baddeleyite-type titania (space group P2$_{1}$/c, No. 14); DFT (PBE); formation energy: -3.0 eV per atom [measured: TiO2 (phase not stated): formation enthalpy = -944.7 kJ/mol (298 K)]